Relaxed structures from a DFT study of the gas-phase reaction Ru(acac)2(CO) + SiH3NHSiH3 → RuH(N(SiH3)2)(acac)2(CO); second reactant: a molecular model of an imide bridge, surface modeled: silicon nitride, acac: acetylacetonate

They can include metastable forms and fragments. Learned potentials proposed many of the starting structures.

A free molecule (11 C, 21 H, 1 N, 5 O, 1 Ru and 2 Si atoms, singlet), relaxed in ωB97X-D3(BJ):
41
pbc="F F F"
Ru -0.962 -0.063 0.315
C 0.618 3.944 0.597
H 1.213 4.451 1.367
H -0.303 4.517 0.407
H 1.183 3.915 -0.347
C 0.248 2.533 0.985
O -0.448 1.923 0.108
C 0.685 2.023 2.219
H 1.282 2.694 2.836
C 0.458 0.734 2.741
C 1.059 0.356 4.071
H 0.267 -0.028 4.73
H 1.772 -0.467 3.905
H 1.574 1.195 4.556
O -0.219 -0.194 2.2
C -1.5 0.347 -3.939
H -2.281 1.116 -3.854
H -0.808 0.6 -4.752
H -1.998 -0.608 -4.174
C -0.8 0.194 -2.613
O -1.587 0.085 -1.62
C 0.605 0.132 -2.58
H 1.123 0.223 -3.533
C 1.393 -0.115 -1.448
C 2.885 -0.267 -1.596
H 3.227 -0.086 -2.623
H 3.164 -1.288 -1.292
H 3.388 0.428 -0.907
O 0.975 -0.241 -0.25
C -2.641 -0.648 0.829
O -3.659 -1.054 1.151
H -2.13 0.829 0.914
Si -1.555 -2.893 -1.162
H -1.552 -4.367 -0.96
H -0.752 -2.622 -2.389
H -2.953 -2.474 -1.466
N -0.955 -2.126 0.246
Si -0.181 -2.948 1.54
H -0.925 -2.846 2.827
H 1.22 -2.511 1.787
H -0.129 -4.392 1.172

The reactants' complex (11 C, 21 H, 1 N, 5 O, 1 Ru and 2 Si atoms, singlet), relaxed in ωB97X-D3(BJ):
41
pbc="F F F"
Ru -0.524 0.3 -0.758
C 1.643 -1.598 2.513
H 1.813 -0.66 3.063
H 2.547 -2.22 2.55
H 0.818 -2.126 3.017
C 1.215 -1.269 1.102
O 0.209 -0.493 1.022
C 1.909 -1.839 0.024
H 2.752 -2.486 0.267
C 1.601 -1.687 -1.345
C 2.413 -2.451 -2.366
H 1.748 -3.149 -2.898
H 3.241 -3.013 -1.914
H 2.808 -1.744 -3.111
O 0.673 -0.98 -1.839
C -2.235 3.22 1.894
H -3.144 3.465 1.323
H -1.828 4.136 2.341
H -2.528 2.522 2.694
C -1.249 2.529 0.98
O -1.691 1.466 0.441
C 0.029 3.091 0.805
H 0.226 4.015 1.349
C 1.092 2.588 0.026
C 2.399 3.348 -0.002
H 2.385 4.239 0.64
H 2.616 3.648 -1.039
H 3.209 2.675 0.319
O 1.087 1.537 -0.683
C -1.163 1.092 -2.287
O -1.557 1.603 -3.24
Si -2.016 -2.28 -1.947
H -3.284 -3.06 -2.023
H -1.814 -1.577 -3.229
H -0.921 -3.213 -1.615
N -2.165 -1.119 -0.617
H -2.984 -0.527 -0.753
Si -2.274 -1.822 1.015
H -2.272 -0.788 2.063
H -3.58 -2.542 1.061
H -1.205 -2.833 1.159
